Ta₂C in P3̄m1, No. 164, hydrogen trapped by the carbon vacancy
functional: PBEsol on rescaled r²SCAN geometries
remark: not checked against measurements
common logarithm of the vacancy content per matrix atom that puts half of the H in H–vacancy complexes at 100 °C: -6.0
common logarithm of the vacancy content per matrix atom that puts half of the H in H–vacancy complexes at 400 °C: -3.5
common logarithm of the vacancy content per matrix atom that puts half of the H in H–vacancy complexes at 800 °C: -2.4

N on O's site in amorphous In-Ga oxide (In:Ga = 2:1), at an O site originally bonded to Ga at 1.81 Å, In at 2.14 Å, In at 2.28 Å
functional: DD-PBE0
remark: a learned potential made the glass; not checked against measurements, and a related check on crystals missed; a single hole may be bound too weakly; one site in one model
effective U parameter (correlation energy): 0.68 eV

Y4C5 in Pbam, r2SCAN structure, axes c < a < b
functional: r²SCAN + Boltzmann transport with a constant mean free path
remark: this method missed its lab check
295 K Hall concentration (unsigned, from the mean Hall coefficient): 4.13 ×10²² cm⁻³
Hall mobility per nm of mean free path at 295 K: 0.713 cm² V⁻¹ s⁻¹

bulk crystalline HfF₄ in C2/c, etch reaction HfF4(s) + 3 HI(g) → HfFI3(g) + 3 HF(g)
functional: RPBE//r²SCAN+rVV10
remark: only r2SCAN+rVV10 has a lab check's verdict
energy of the overall reaction per atom removed: 1.58 eV